{"compound": "Mg2HfZr3In6", "space_group": "I4mm", "system": "at 3 GPa", "method": "GGA-PBEsol", "volume [Å³ per atom]": 21}
{"compound": "Ca₂SiF₈", "space_group": "C2/m, #12", "method": "PBEsol+D3", "volume [Å³ per atom]": 12}